r2SCAN meta-GGA gives the (010) surface plane of orthorhombic LuScVFe₃ [Cmc2₁, orthorhombic] a vacuum work function of 3.36 eV.

r2SCAN+rVV10 gives monoclinic Ru₂Ag₃As₅ [Pm, monoclinic] a ρ of 8.67 g/cc, a formation energy ΔEcp relative to the most competing phases of 58 meV per atom, a cohesive energy of 4.04 eV atom⁻¹ and a DOS at the Fermi level of 0.17 per eV per atom.

r2SCAN meta-GGA gives cubic MgHf₃Mo [P2₁3, cubic] an enthalpy of formation of 0.21 eV atom⁻¹.

r2SCAN meta-GGA gives CaTiSi2Se6 [R3] an enthalpy of formation of -1.04 eV atom⁻¹.

r2SCAN meta-GGA predicts that Ni4AlAs3 [P-6m2] has a ρ of 7.25 g/cc, a formation energy ΔEcp relative to the most competing phases of 68 meV per atom, a cohesive energy of 4.18 eV atom⁻¹ and a DOS at the Fermi level of 0.60 per eV per atom.

r2SCAN meta-GGA predicts that the (11-20) surface of SrZrO3 [R-3c] has a surface formation energy of 1.29 J/m2.

r2SCAN+rVV10 predicts that trigonal CuTe [P3̄m1, trigonal] (without spin polarization) has a ρ of 6.76 g/cc, a cohesive energy of 3.38 eV atom⁻¹ and a DOS at the Fermi level of 0.525 per eV per atom. When CuTe (Pmmn) is measured, the cohesive energy is 578 kJ/mol (heats of formation). When CuTe (orthorhombic, Pmmn) is measured, the density is 7.09 g/cm³ (298 K).

r2SCAN+U predicts that the (130) surface plane of tetragonal ZnMn₄O₅ [I4/m, tetragonal] has a surface formation energy of 0.81 J/m2.

r2SCAN meta-GGA gives rhombohedral La₃InO₆ [R3̄, rhombohedral] an enthalpy of formation of -3.22 eV atom⁻¹.

r2SCAN meta-GGA predicts that orthorhombic SrTa₃Au [Pmma, orthorhombic] has a mean atomic volume of 23.8 Å³/atom.

HSE06 hybrid DFT predicts that rhombohedral Ca₂SnI₃ [R3̄m, rhombohedral] has a calculated smallest direct gap of 1.38 eV and a calculated fundamental gap including spin–orbit effects of 1.08 eV.

r2SCAN meta-GGA predicts that trigonal Fe₂Rh [P3̄m1, trigonal] has a largest atom-resolved magnetic moment of 3.28 μ_B, a μ_0M_s of 2.12 T, an unsigned degree of spin polarisation at EF of 19 % and an energy by which FM order is favored over the best competing order of 156 meV per magnetic atom.

r2SCAN+rVV10 gives rhombohedral GaGeBi₂ [R3̄m, rhombohedral] a magnetic moment per atom of 0.00 μ_B/atom.

HSE06 hybrid DFT gives Fe2VO5 [C2/c] an average altermagnetic splitting ⟨ΔE⟩ from HSE06 of 0.280 eV.

r2SCAN meta-GGA predicts that rhombohedral ordered KGe₀.₅Si₀.₅B₃ [R3m, rhombohedral] has a compression modulus of 96 GPa.

r2SCAN meta-GGA gives tetragonal AlTa₃N₆ [P4̄m2, tetragonal] a ρ of 9.55 g/cc, a formation energy ΔEcp relative to the most competing phases of 315 meV per atom and a cohesive energy of 6.65 eV atom⁻¹.

r2SCAN meta-GGA gives tetragonal Pm₃Ag₂ [P4/mmm, tetragonal] a mean atomic volume of 27.4 Å³/atom.

r2SCAN meta-GGA gives cubic CoPd₆Te [Fm3̄m, cubic] (remark: the magnetic order is undecided) a magnetic moment per atom of 0.36 μ_B/atom.

r2SCAN meta-GGA gives BaCa2O3 [P-3m1] an enthalpy of formation of -3.00 eV atom⁻¹.

r2SCAN+U+rVV10 gives monoclinic CoMoF₇ [P2₁/c, monoclinic] a largest atom-resolved magnetic moment of 2.59 μ_B, a μ_0M_s of 0.00 T and an energy by which FM order is favored over the best competing order of -14 meV per magnetic atom.

r2SCAN meta-GGA gives tetragonal NdMn₂Si₂ [I4/mmm, tetragonal] a spin-spiral energy gain over the lowest collinear state of 0.0 meV per magnetic atom, a magnitude of the spin-spiral wave vector q of 0 ° per nm and a deviation from collinearity of the nearest mutually rotated spins in the spin spiral of 0.00 °.

r2SCAN meta-GGA gives triclinic CaSc₅Mn₃ [P1, triclinic] a mean atomic volume of 24.2 Å³/atom.

r2SCAN+rVV10 predicts that the (110) surface of MnGeSb2 [I-42d] has a surface formation energy of 0.72 J/m2.

r2SCAN+U gives FeSc3O6 [R3] a ρ of 4.21 g/cc and a formation energy ΔEcp relative to the most competing phases of 46 meV per atom.

r2SCAN+U predicts that triclinic Mg₂Cd₅FeSn₄O₁₆ [P1, triclinic] has a calculated smallest direct gap of 0.12 eV.

r2SCAN+D4 predicts that the (0001) surface plane of tetradymite (Bi₂Te₂S) [R3̄m, rhombohedral] has a surface formation energy of 0.12 J/m2.

r2SCAN meta-GGA gives tetragonal Cu₅ScO₄ [P4/mmm, tetragonal] a mean atomic volume of 11.3 Å³/atom.

r2SCAN+rVV10 gives orthorhombic GeRu₂O₇ [Pnma, orthorhombic] a magnetic moment per atom of 0.00 μ_B/atom.

r2SCAN+rVV10 gives monoclinic CrFe₃As₃ [P2₁/m, monoclinic] a largest atom-resolved magnetic moment of 3.14 μ_B, a μ_0M_s of 0.00 T, an unsigned degree of spin polarisation at EF of 0.00 % and an energy by which FM order is favored over the best competing order of -32 meV per magnetic atom.

r2SCAN meta-GGA predicts that monoclinic MnZr₃N₅ [Cm, monoclinic] has a largest atom-resolved magnetic moment of 3.19 μ_B, a μ_0M_s of 0.00 T and an energy by which FM order is favored over the best competing order of -2.2 meV per magnetic atom.

r2SCAN meta-GGA predicts that orthorhombic V₂RuSi₆ [Fddd, orthorhombic] has a ρ of 5.48 g/cc, a formation energy ΔEcp relative to the most competing phases of 47 meV per atom, a cohesive energy of 5.30 eV atom⁻¹ and a DOS at the Fermi level of 0.09 per eV per atom.

r2SCAN+rVV10 gives triclinic VMoS₄F [P1̄, triclinic] a calculated band gap Eg of 0.00 eV.